At the HSE level, the (B_Ge + V_Ge) complex in Ge (at the measured lattice, charge 0, spin 1/2, about Cs symmetry, nucleus: Ge with 4 Ge at 2.45 to 2.48 Å, 5.95 Å from the atom with the most spin, mean of 2 alike) (remark: sensitive to the k-mesh; rough, as it's sensitive to the k-mesh; the isotropic part lacks core polarization) shows a germanium-73 hyperfine tensor eigenvalue closest to zero of -16.2 MHz, a germanium-73 hyperfine tensor eigenvalue with the middle absolute value of -16.5 MHz and a ⁷³Ge principal hyperfine coupling constant (largest in magnitude) of -20.4 MHz.
At the HSE level, the (B_Si + V_Si) complex in zinc-blende Si₀.₅Ge₀.₅ (space group F4̄3m, cubic) (an ordered alloy, charge -1, spin 1, about Cs symmetry, nucleus: Ge with 3 Si at 2.42 Å, with the most spin) (remark: the isotropic part lacks core polarization) shows a germanium-73 hyperfine tensor eigenvalue closest to zero of -103 MHz, a germanium-73 hyperfine tensor eigenvalue with the middle absolute value of -103 MHz and a ⁷³Ge principal hyperfine coupling constant (largest in magnitude) of -125 MHz.
At the HSE level, the (V_Ge + V_O) complex in rutile GeO₂ (charge -1, spin 1/2, about Cs symmetry, nucleus: Ge with 6 O at 1.74 to 1.96 Å, 1.91 Å from the atom with the most spin) (remark: the isotropic part lacks core polarization) shows a germanium-73 hyperfine tensor eigenvalue closest to zero of 9.81 MHz, a germanium-73 hyperfine tensor eigenvalue with the middle absolute value of 10.1 MHz and a ⁷³Ge principal hyperfine coupling constant (largest in magnitude) of 11.0 MHz.